Computed values

Q: What does PBEsol give for In on the vanadium site (In_V) in a sheet of HfVS2Se2 (1-in-6 replacement) (remark: doubtful: the cells may be in different spin or electronic states, so their differences needn't come from the stated change)?
A: The density of states within about 0.4 eV of the Fermi level is 0.363 states/eV per atom, the spin polarisation near the Fermi level is 24.98 %, the net spin moment of the cell is 1.974 μB and the largest spin moment on one atom is 0.839 μB.

Task: estimate the HSE06+D3(BJ) result for ordered MoSe0.5Te1.5 (Pm, no. 6).
Answer: density of states within about 0.2 eV of the Fermi level 0.141 states/eV per atom

When undoped AlPO4 (phase not stated) is measured, the optical gap is 8.1 eV.
Q: What does HSE06 give for As on the P site (As_P) in CrVO4-type AlPO4 (1-in-8 replacement)?
A: The computed widest gap near the Fermi level is 6.792 eV and the computed gap between filled and empty levels is 6.792 eV.

Task: estimate the r2SCAN+SOC result for a neutral vacant Sn site (Va_Sn) (site 3 of 5) in La3ScSn12 (P4/mmm, no. 123) (32 atoms per supercell).
Answer: density of states within about 0.4 eV of the Fermi level 0.521 states/eV per atom

Q: What does PBEsol give for Ru3Co2 (P-3m1, no. 164)?
A: The net magnetic moment is 0.40 μB per atom.

Q: What does PBEsol give for CaCd2TeO6 (R3, no. 146)?
A: The formation energy is -1.63 eV per atom.

Q: What does SevenNet-l3i5 (machine-learned potential) give for Sn on the Ge site (Sn_Ge) in PdNiGe (P4/nmm, no. 129) (1-in-8 replacement)?
A: The substitution energy is 0.39 eV.

Task: estimate the PBEsol result for a neutral Y-on-In antisite in YZnIn2 (P4/mmm) (32-atom cell, from the pure elements).
Answer: formation energy 0.69 eV

Task: estimate the r2SCAN result for Ti substituting for Mo in V3Mo (Fm-3m) (1 in 8).
Answer: substitution energy 0.51 eV

Task: estimate the r2SCAN result for Ba2AgAuPb12 (I4/mmm, no. 139).
Answer: density 9.460 g/cm³, mean distance to the nearest neighbour 3.177 Å, lattice constant a 7.116 Å, lattice constant c 21.25 Å, mean distance from Ag to its 8 nearest neighbours 3.074 Å and mean distance from Au to its 8 nearest neighbours 3.039 Å

Task: estimate the optPBE-vdW result for a (100)-oriented surface of LaCN2F (Cmcm, no. 63) (3.8 Å thick film).
Answer: ionization potential 6.47 eV

Q: What does HSE06 give for vanadium on the Ti site in Ti2CAs (R-3m, no. 166) (1-in-14 replacement) (remark: doubtful: it includes the strain energy of another functional's geometry)?
A: The substitution energy is 0.82 eV.

Task: estimate the r2SCAN+D3(BJ) result for a neutral vacant O site (Va_O) (3-fold site) in KHfO3 (C2/m, no. 12) (40 atoms per supercell).
Answer: computed gap between filled and empty levels 1.892 eV

Q: What does r2SCAN give for a (010)-oriented surface of Co2V2O7 (C2/m, no. 12) (12.7 Å thick film)?
A: The net magnetic moment is 0.55 μB per atom.

Q: What does r2SCAN give for Ni substituting for Ir in IrPt3 (Pm-3m) (1 in 8)?
A: The lattice constant a is 3.907 Å, the mean distance from the doped site to its 12 nearest neighbours is 2.749 Å and the change in volume per atom is -0.618 %.

Task: estimate the r2SCAN result for ordered InP0.8As0.2 (R-3m, no. 166).
Answer: formation energy -0.12 eV per atom